Formula  Space group  System  Theory  Remark  Result
Mg-doped wurtzite Al0.67Sc0.33N with 18.8% cation substitution and compensating N vacancies on 6.25% of N sites  -  stress-free, one quasi-random Al23Sc16Mg9N45 cell  r²SCAN+rVV10  -  ECN(Al) 3.8; mean bond length at Al sites 1.895 Å; ECN(Sc) 4.1; mean bond length at Sc sites 2.097 Å; ECN(Mg) 3.4; mean bond length at Mg sites 2.060 Å
ruthenium aluminide  #221  substrate-free layer, 0.75 nm thick, parallel to the (100) plane, 5 atomic layers, both faces Al-terminated, with 5.6 F atoms/nm² adsorbed in an ordered layer on the top face, 300 K, current along [010]  PBEsol on rescaled r²SCAN geometries  not checked against measurements  ballistic Landauer conductance per width 5.96 G₀/nm; ballistic conductance normalised to cross-sectional area 0.621 ×10¹⁵ S/m²; Sharvin conductance per unit area relative to the bulk value 0.485; ratio of electrical conductivity to that of the bulk for a common constant relaxation time 0.451; ballistic conductance normalized to the clean-film value in the same crystallographic direction 1.21
wurtzite cadmium sulfide  -  S-site Sn (SnS)  DD-RSH-CAM  a charge may not be stable  (+2/+1) CTL above the VBM 1.61 eV; (+2/+1) CTL below the CBM 1.20 eV; (+1/0) CTL above the VBM 1.82 eV; (+1/0) CTL below the CBM 0.99 eV
3C-silicon carbide  #216  C-site Cr (CrC)  r²SCAN with HSE06 band edges  this method missed its lab check  highest stable charge state 3 e; lowest stable charge state 0.00 e
wurtzite GaN with 2.08% Li and 4.17% Hf on the cation sublattice  -  stress-free, one quasi-random Ga45Hf2LiN48 cell  r²SCAN+rVV10  -  V per cation 22.91 Å3; unit-cell c/a ratio 1.622; mean wurtzite internal parameter u 0.3778
OH-terminated amorphous HfO2 (6.7 OH nm⁻²)  -  HfI4 adsorbed on a full inhibitor layer of butanethiol (bound by BuSH + OH* → C4H9S* + H2O; 3.3 per nm²), 1.19 nm² cell, gas at 10 Pa  transition-state theory on r²SCAN+rVV10  not checked against measurements; one patch of a glass that a learned potential made; with estimated vibrations  log10 of the equilibrium site occupancy (fraction of sites) by the intact molecule at 250 °C, neglecting reactions -2.9
gas-phase ion-pair formation e⁻ + [GaH3]2 → GaH3⁺ (as loosely held pieces) + GaH3⁻ + e⁻  -  -  ωB97M-V//ωB97X-D3(BJ)  not checked against measurements  thermochemical onset at 0 K 10.97 eV
tetragonal (P42/nmc) Hf0.5Zr0.5O2 with Ti on 6.25% of the cation sites  -  clamped to the polar phase's (001) plane at -3% biaxial strain, in its own lowest orientation, one quasi-random Hf15Zr15Ti2O64 cell  HSE06 on r²SCAN+rVV10 geometries  the same calculation in r2SCAN+rVV10 missed its lab check  energy referenced to the polar Pca21 film -1.8 meV per formula unit
wurtzite Al0.75Sc0.25N alloyed with La at 12.5% of the cation sites  -  stress-free, one quasi-random Al30Sc12La6N48 cell  LDA  the same calculation in r2SCAN+rVV10 missed its lab check  basal-plane high-frequency permittivity ε_∞,11, 3 ∥ c 5.98; extraordinary component of the high-frequency dielectric tensor, E ∥ c 6.16
unpassivated silicon (100) in the p(2×2) tilted-dimer structure  -  S atom (bonded to H and C, and to Si of the surface) of intact adsorbed BuSH, coverage 0.85 per nm²  PBEsol ΔSCF on r²SCAN+rVV10 geometries  not checked against measurements  core-level S 2p3/2 binding-energy shift (relative to S bonded to H and C in gaseous BuSH) 0.16 eV
the reaction Si2H6* → SiH3SiH2* + H* on Ru(0001) precovered with 11.8 Si per nm²  -  1.02 nm² cell  harmonic transition-state theory on rev-vdW-DF2  this method missed its lab check on clean surfaces' barriers; the layer has a lower arrangement that the search missed  lg(k_fwd/s⁻¹) at 200 °C 10.3; lg(k_fwd/s⁻¹) at 300 °C 10.6; lg(k_fwd/s⁻¹) at 400 °C 10.8; log10 of the reactive sticking coefficient at 300 °C -1.5
a-InGaO (In:Ga = 1:5)  -  O atom (bonded to 3 Ga; 2.55 Å from the defect) at interstitial H (charge +1; as a hydroxyl; nearest metals Ga at 2.4 Å, Ga at 2.5 Å, In at 2.5 Å, Ga at 2.8 Å and Ga at 2.9 Å)  LAK on r²SCAN geometries  such values missed their lab check; a learned potential made the glass  nuclear quadrupole coupling constant C_Q of ¹⁷O 5.38 MHz
a single Ti adatom on Mo(100)  -  -  PBEsol  -  nearest Mo neighbor distance in the transition-state geometry of the most favorable hop 2.31 Å; Δz from the clean surface's topmost atom, at the saddle point of the hop with the lowest activation energy 1.15 Å; Bader charge in the transition state (TS) of the easiest hop 0.68 e; Hirshfeld spin moment (absolute value) of the diffusing adatom at the top of the lowest hopping barrier 0.00 Bohr magnetons
neutral F atom interacting with a neutral Zn atom in vacuum  -  lowest electronic state found, head-on collision, by centre-of-mass energy  scalar-relativistic CCSD(T)  not checked against measurements  minimum approach distance at an energy of 1000 eV 0.4032 Å; minimum approach distance at an energy of 3000 eV 0.2608 Å
copper  #225  titanium replacing copper at the intrinsic stacking fault on the (111) plane  r2SCAN  not checked against measurements  ΔE_seg (site adjacent to the fault plane, nearest position, negative = segregation favored) 0.003 eV; segregation energy at the lowest-energy site near the fault (negative = bound) -0.020 eV
neutral Be atom interacting with a neutral Ti atom in vacuum  -  lowest electronic state found, spin-unrestricted  scalar-relativistic r²SCAN  -  expectation value of the S² operator with the atoms 1.3 Å apart 0.00; expectation value of the S² operator with the atoms 1.4 Å apart 0.00; expectation value of the S² operator with the atoms 1.5 Å apart 6.14; expectation value of the S² operator with the atoms 1.6 Å apart 6.19; expectation value of the S² operator with the atoms 1.8 Å apart 6.26; expectation value of the S² operator with the atoms 2 Å apart 6.28